First-principles data

SiH4 adsorbed on the CO-precovered Si-terminated NiSi2(111) surface (7.8 CO/nm²) (1.15 nm² cell) was studied in rev-vdW-DF2 (remark: this method missed its lab check on clean surfaces; the surface itself rearranges; the layer rearranges into a lower form than its reference; an adsorbed state may be short-lived; the layer has a lower arrangement that the search missed; the layer is metastable), where its Ead (negative = bound) equals -0.33 eV and its change in adsorption energy relative to the clean surface (positive = weaker binding) equals -0.13 eV.

Within ωB97X-D3(BJ), the reaction of Nb(OH)2Cl3 with H2O to form Nb(OH)3Cl2 and HCl in the gas phase is found to have a distance between the Nb and Cl atoms of the reacting bond in the first reactant of 2.27 angstrom, a Mayer bond order of the first reactant's reacting niobium–chlorine bond of 1.07, a Nb Hirshfeld charge (first reactant) of 0.85 e, a H–O interatomic distance for the bond undergoing reaction in the second reactant of 0.96 angstrom and a H-O Mayer BO (reacting bond, reactant 2) of 1.00.

A surface O atom (bonded to 2 Ti, and to Hf of the adsorbate; 1.1 Å below the adsorbate-free surface's top heavy atom) beside intact adsorbed HfCl4 on anatase TiO2(001) hydroxylated to 4.7 terminal OH groups/nm² (coverage 0.78 per nm²) was studied in r²SCAN+rVV10 (remark: the real surface's full reconstruction is left out), where its smallest bond length d(O–Ti) equals 1.89 angstrom, its length of the longest oxygen–titanium bond equals 2.12 angstrom and its O–Hf bond length to the adsorbate equals 2.10 angstrom.

Within DFT (r2SCAN), one impact of a neutral 50 eV Ar atom on rearranged amorphous SiO2 with F (incident at 30° from the normal, on a line that passes 1.22 Å from F at the top and 0.88 Å from O 3.1 Å below the top, slab at 0 K, at the moment of the greatest force on the projectile) (remark: not checked against measurements; one trajectory, not a mean; a learned potential made the glass) is found to have a potential energy change ΔE_pot from the resting slab and far-off projectile of 21.48 eV.

Within PBEsol on HSE06 geometries, a complex of Al substituting for Hf and N substituting for O in ordered Hf0.5Zr0.5O2 (Pc, #7) (polar orthorhombic phase, Hf and Zr in alternate (001) planes, charge +3, spin 1/2, on the O site with 2 Hf and 1 Zr at a mean 2.11 Å, about C1 symmetry, nucleus: O with 1 N at 1.32 Å, 1 Hf at 2.16 Å and 1 Zr at 2.54 Å, 1.32 Å from the atom with the most spin) is found to have a ¹⁷O hyperfine coupling (Axx + Ayy + Azz)/3 of -10.3 MHz, a ¹⁷O dipolar hyperfine coupling T (A∥ = a_iso + 2T) of -39.6 MHz, an e²qQ/h for ¹⁷O of -10.8 MHz and a spin density integrated over the atom's Voronoi cell of 0.232 electrons.

Within PBE0-D3(BJ) on r²SCAN+rVV10 geometries, the reaction Si-O + H2 → Si-H + H-O of one molecule with one Si-O bond in a-SiOₓ (x = 1.5, Si44O66 model) (lowest found in a search over such bonds) (remark: barely checked against measurements; the glass is a bond-switching model; probably about 0.2 eV too low, to judge by coupled cluster on molecules) is found to have a transition state energy ETS (referenced to the free gas and pristine glass) of 1.78 eV.

a parallel-plate capacitor of wurtzite-type AlN(0001) with both Pt(111) plates grounded (8 cation planes thick, fcc Pt strained to fit the film, single domain, with 1/3 F added for each outermost cation at its top interface, polarized away from the top interface, at the interface that the polarization points toward) was studied in r²SCAN+rVV10 (remark: not checked against measurements; an interface reacted), where its interfacial Al–Pt contact density (Al in the film, Pt in the electrode) equals 24.0 per nm², its closest Al(film)···Pt(electrode) contact equals 2.53 angstrom and its average Al–Pt contact length (Al in the film, Pt in the electrode) equals 2.71 angstrom.

The reaction O-ZnEt* + H2O2 → O-Zn(OEt)* + H2O (oxidant's insertion; following O-H* + ZnEt2 → O-ZnEt* + C2H6; the grafted Zn is bonded to one O and one OH of the surface) on hydroxylated wz-ZnO(0001) with 5.6 bridging OH per nm² (1.08 nm² cell) was studied in r²SCAN+rVV10 (remark: the polar slab has an unscreened field), where its ZPE contribution to the adsorption energy of the precursor state before reaction equals 0.07 eV.

The recoil ejection of F from the surface of F-modified Ge(100) (9.4 F atoms/nm² added to the clean p(2×2) buckled-dimer surface) (kick along the outward normal to the F atom, which has 1 F-Ge bond to the surface and is outermost, 1.28 nm² cell at 0 K) was studied in DFT (r2SCAN) (remark: Bader's method divides the host's own bonds unreliably), where its mean partial charge from Bader analysis on the germanium attached to it before momentum transfer equals 1.29 e.

Within TASK, interstitial O near the interface of amorphous HfO2 on amorphous InGaZnO4 (0.0 Å into the amorphous HfO2 from interface 1, bonded to 2 O at charge +2, bonded to 1 Ga + 1 Hf + 1 Zn at charge -2) (remark: one site in one model; includes a wider rearrangement of the stack; the defect moves or rebonds away from this site; its depth differs with its charge; the same calculation in HSE06 missed its lab check) is found to have a U_eff (q = +1) of 0.94 eV.

Within ωB97M-V/SMD//B3LYP-D4, the hydrolytic cleavage of the Si–O bond in aqueous Si(OH)3-OH (4 further explicit waters, in pure water, an alternative to the lowest path found, associative path) (remark: this method missed its lab check) is found to have a free energy of activation ΔG_act (25 °C, max. rise from reactants or any prior minimum) of 89.2 kJ/mol.

Within DFT (r2SCAN), interstitial Ag in amorphous HfO2 (charge +1, Fermi level at mid-gap, mean over cells' lowest sites) (remark: not checked against measurements; a learned potential made the glass; the glass settled further in some cells) is found to have an insertion energy relative to bulk Ag of 1.29 eV and a solution energy relative to a free Ag atom of -1.58 eV.